DFT results

When a free-standing (001) slab of polar orthorhombic (Pca21) Hf0.5Zr0.5O2 with 6 cation layers (spontaneous polarization along c, Hf/Zr/Hf/Zr plane sequence, 1 OH⁻/26 Å² added to the + face, 1 H⁺/26 Å² to the − face) is calculated with HSE06 on r2SCAN+rVV10 geometries (remark: not checked against measurements; sensitive to the arrangement of H; the k-mesh can miss a band edge), the ionization potential (IP) on the positive-polarization side is 7.27 eV, the ionisation energy I of the surface with negative bound charge is 7.08 eV, the χ (P⁺ surface) is 2.24 eV, the depth of the conduction band minimum below the vacuum level of the negative polar face is 2.05 eV and the calculated E_g (counting any surface states) is 5.03 eV. We ran r2SCAN+rVV10 on a free-standing (101) film of 8 cation layers cut from polar orthorhombic (Pca21) ZrO2 (polar axis c, with 3 × (O added as a peroxide) on each face per 37 Å² cell) (remark: not checked against measurements; the k-mesh can miss a band edge) and found that its ionization potential (IP) on the positive-polarization side is 5.30 eV, its ionisation energy I of the surface with negative bound charge is 7.25 eV, its χ (P⁺ surface) is 3.58 eV, its depth of the conduction band minimum below the vacuum level of the negative polar face is 5.53 eV and its calculated E_g (counting any surface states) is 1.72 eV. We ran one-shot HSE06 on r2SCAN+rVV10 orbitals and geometries on a free-standing (110) slab of polar orthorhombic (Pca21) HfO2 with 8 cation layers (polar c axis, +1.5% in-plane biaxial strain, unpassivated) (remark: not checked against measurements; the k-mesh can miss a band edge) and found that its ionization energy averaged over both surfaces is 6.75 eV, its mean electron affinity of the two faces is 1.42 eV and its calculated E_g (counting any surface states) is 5.34 eV.